Calculated properties

Compound & Symmetry & Functional & D(E) averaged from about 0.4 eV below to about 0.4 eV above E_F [states/eV per atom] & G_VRH [GPa] & Young's modulus E in the Hill approximation [GPa] & Second-order elastic constant C11 [GPa] & Second-order elastic constant C12 [GPa] & Second-order elastic constant C13 [GPa] & experiment \\
\hline
MoB2 & P63/mmc & DFT (PBEsol) & 0.280 & 232.6 & 560.3 & 594.5 & 144.8 & 167.7 & MoB2 (phase not stated): Young's modulus = 569 GPa \\